First-principles data

r2SCAN gives a neutral W vacancy in WN2 in P6422 a net moment change per monovacancy (ΔM_vac) of 2 Bohr magnetons. r2SCAN predicts that a neutral Si vacancy in Sn6SiO8 in F-43m has a net moment change per monovacancy (ΔM_vac) of 3.98 Bohr magnetons. r2SCAN gives the neutral nitrogen vacancy in orthorhombic ordered Ga₀.₅Al₀.₅N in No. 33 a net moment change per monovacancy (ΔM_vac) of 1 Bohr magnetons. r2SCAN gives the neutral palladium vacancy in tetragonal Ti₂Pd₉Sb in No. 123 a net moment change per monovacancy (ΔM_vac) of 0.00 Bohr magnetons. r2SCAN predicts that the neutral lanthanum vacancy in orthorhombic La₂Au in No. 62 has a net moment change per monovacancy (ΔM_vac) of 0.00 Bohr magnetons. r2SCAN gives the neutral potassium vacancy in tetragonal KAuO in No. 139 a net moment change per monovacancy (ΔM_vac) of 0.99 Bohr magnetons. r2SCAN+U gives the neutral oxygen vacancy in monoclinic ZnNiGe₂O₆ in No. 15 a net moment change per monovacancy (ΔM_vac) of 0.00 Bohr magnetons. HSE06 gives the neutral selenium vacancy in tetragonal Mg₂HgZnSe₄ in No. 121 a net moment change per monovacancy (ΔM_vac) of 0.00 Bohr magnetons. r2SCAN gives the neutral platinum vacancy in monoclinic Sc₂PtGe in No. 11 a net moment change per monovacancy (ΔM_vac) of 0.75 Bohr magnetons. r2SCAN predicts that the neutral copper vacancy in orthorhombic Cu₂MgIn₂S₅ in No. 20 has a net moment change per monovacancy (ΔM_vac) of 0.00 Bohr magnetons. r2SCAN gives a neutral In vacancy in InSn2Br5 in I4/mcm a net moment change per monovacancy (ΔM_vac) of 0.00 Bohr magnetons. r2SCAN gives the neutral oxygen vacancy in orthorhombic Ba₃SrSn₄O₁₂ in No. 47 a net moment change per monovacancy (ΔM_vac) of 0.00 Bohr magnetons. r2SCAN+rVV10 gives a neutral S vacancy in Bi4Sb2S9 in C2/c a net moment change per monovacancy (ΔM_vac) of 0.00 Bohr magnetons. r2SCAN+rVV10 predicts that the neutral silver vacancy in trigonal AgScTe₂ in No. 164 has a net moment change per monovacancy (ΔM_vac) of 0.00 Bohr magnetons. r2SCAN predicts that the neutral oxygen vacancy in monoclinic ordered Sr₀.₈Ca₀.₂O in No. 12 has a net moment change per monovacancy (ΔM_vac) of 0.00 Bohr magnetons. r2SCAN gives the neutral indium vacancy in rhombohedral Hf₂Rh₃In₂ in No. 160 a net moment change per monovacancy (ΔM_vac) of 0.00 Bohr magnetons. r2SCAN gives the neutral nitrogen vacancy in triclinic Ba₃Fe₃N₅ in No. 2 a net moment change per monovacancy (ΔM_vac) of 0.64 Bohr magnetons. r2SCAN gives the neutral silver vacancy in monoclinic Ag₄TeO₅ in No. 15 a net moment change per monovacancy (ΔM_vac) of 0.00 Bohr magnetons. r2SCAN predicts that the neutral silver vacancy in cubic Ag₃Sn₂Ge₃P₆ in No. 217 has a net moment change per monovacancy (ΔM_vac) of 0.00 Bohr magnetons. r2SCAN predicts that the neutral oxygen vacancy in rhombohedral Na₂GeTeO₆ in No. 146 has a net moment change per monovacancy (ΔM_vac) of 0.00 Bohr magnetons. r2SCAN predicts that the neutral chromium vacancy in monoclinic CrRh₂Te₄ in No. 12 has a net moment change per monovacancy (ΔM_vac) of 4.35 Bohr magnetons. r2SCAN predicts that the neutral nitrogen vacancy in cubic Mo₃PdPtN in No. 198 has a net moment change per monovacancy (ΔM_vac) of 0.00 Bohr magnetons. r2SCAN predicts that the neutral bismuth vacancy in triclinic BiZrO₄ in No. 2 has a net moment change per monovacancy (ΔM_vac) of 1 Bohr magnetons. r2SCAN+rVV10 predicts that the neutral yttrium vacancy in rhombohedral Y₄PtS₂ in No. 166 has a net moment change per monovacancy (ΔM_vac) of 2.37 Bohr magnetons.